First-principles data

ordered GeSe0.75S0.25 (space group Pm-3m, No. 221) | rSCAN | volume per atom: 22 A^3/atom